Simulation summary

At the TASK on r2SCAN geometries level, Pmc21 MgZnO2 doped with 1.3×10^21 cm^-3 Ce on Zn sites (6.25% substitution) (ordered alloy, periodic array of neutral dopants, at the undoped r2SCAN lattice, no spin-orbit coupling) (remark: not checked against measurements) shows a mean energy of the second-lowest majority-spin Ce f level in the conduction band (above the valence band edge) of 4.81 eV, a bottom of the second-lowest majority-spin Ce f level in the conduction band (above the valence band edge) of 4.62 eV, a top of the second-lowest majority-spin Ce f level in the conduction band (above the valence band edge) of 4.84 eV, a filling of the second-lowest majority-spin Ce f level in the conduction band of 3.0 % and a share on Ce of the second-lowest majority-spin Ce f level in the conduction band of 76 %.